When ZrMgTe3 in #7 is calculated with r²SCAN+rVV10, the mass per unit volume is 5.02 g/cm^3, the energy relative to competing phases is 42 meV/atom, the cohesive energy of the solid is 4.07 eV/atom and the DOS at the Fermi level is 0.09 per eV per atom. We ran r²SCAN+U on MnBa2F7 in #4 and found that its mass per unit volume is 4.79 g/cm^3 and its energy relative to competing phases is 26 meV/atom. When triclinic bismuth nickel oxide is calculated with r²SCAN+U, the mass per unit volume is 8.87 g/cm^3 and the energy relative to competing phases is 26 meV/atom. We ran DFT (r2SCAN) on CrOsO4 in P21212 and found that its mass per unit volume is 8.33 g/cm^3, its energy relative to competing phases is 17 meV/atom and its cohesive energy of the solid is 5.50 eV/atom. We ran DFT (r2SCAN) on Ga3Pt2Si in #224 and found that its mass per unit volume is 10.26 g/cm^3, its energy relative to competing phases is 12 meV/atom, its cohesive energy of the solid is 4.68 eV/atom and its DOS at the Fermi level is 0.36 per eV per atom. We ran r²SCAN+rVV10 on YLa2S5 in #2 (NM calculation) and found that its mass per unit volume is 4.51 g/cm^3 and its cohesive energy of the solid is 5.87 eV/atom. We ran DFT (r2SCAN) on Sn5AuGe in #156 (NM calculation) and found that its mass per unit volume is 6.84 g/cm^3, its cohesive energy of the solid is 3.37 eV/atom and its DOS at the Fermi level is 0.16 per eV per atom. When Sc4Bi2Se9 in #12 is calculated with r²SCAN+rVV10, the mass per unit volume is 5.38 g/cm^3 and the cohesive energy of the solid is 4.49 eV/atom. When Bi2IrO5 in Pbam is calculated with r²SCAN+rVV10, the mass per unit volume is 10.67 g/cm^3, the energy relative to competing phases is 76 meV/atom, the cohesive energy of the solid is 4.51 eV/atom and the DOS at the Fermi level is 0.15 per eV per atom. When SnPd3O5 in #65 (NM calculation) is calculated with r²SCAN+rVV10, the mass per unit volume is 7.65 g/cm^3, the cohesive energy of the solid is 4.44 eV/atom and the DOS at the Fermi level is 0.12 per eV per atom. When PtMn2O6 in #162 is calculated with r²SCAN+U+rVV10, the mass per unit volume is 6.81 g/cm^3 and the energy relative to competing phases is 96 meV/atom. We ran DFT (r2SCAN) on AlHfC in #51 and found that its mass per unit volume is 8.81 g/cm^3, its energy relative to competing phases is 55 meV/atom, its cohesive energy of the solid is 6.54 eV/atom and its DOS at the Fermi level is 0.20 per eV per atom. We ran r²SCAN+rVV10 on Ir3O7 in #15 and found that its mass per unit volume is 10.92 g/cm^3, its cohesive energy of the solid is 5.12 eV/atom and its DOS at the Fermi level is 0.522 per eV per atom. When O3-VNaO2 is calculated with r²SCAN+U, the mass per unit volume is 4.21 g/cm^3 and the energy relative to competing phases is -51 meV/atom. When Y8MnFe4Sc2GaO24 in Cc is calculated with DFT (r2SCAN), the mass per unit volume is 5.56 g/cm^3, the energy relative to competing phases is 27 meV/atom and the cohesive energy of the solid is 6.46 eV/atom. We ran DFT (r2SCAN) on AgPt3Ti2 in #51 and found that its mass per unit volume is 13.86 g/cm^3, its energy relative to competing phases is 90 meV/atom, its cohesive energy of the solid is 5.64 eV/atom and its DOS at the Fermi level is 0.57 per eV per atom.